[r²SCAN+rVV10] monoclinic CrBF₅ (C2): average volume per atom = 11.5 A^3/atom
[r²SCAN+U] trigonal Ba₃Ni₂O₁₂P₂ (P3̄m1): average volume per atom = 13.6 A^3/atom
[r²SCAN+rVV10] monoclinic CrPSe₄ (C2/m): average volume per atom = 23.5 A^3/atom
[DFT-PBE] cubic NbZr₂Mg (Fm3̄m): average volume per atom = 20.9 A^3/atom
[DFT (r2SCAN)] RbNiF4 (I4/mcm): average volume per atom = 14.0 A^3/atom
[vdW-DF-cx] monoclinic HfGePo₂Te₂ (Cm): average volume per atom = 29.6 A^3/atom
[r²SCAN+rVV10] tetragonal Cs₂SbBr₂Cl₄ (P4/mmm): average volume per atom = 32.0 A^3/atom
[DFT-PBE] orthorhombic La₄B₇C₉ (Pmm2): average volume per atom = 11.5 A^3/atom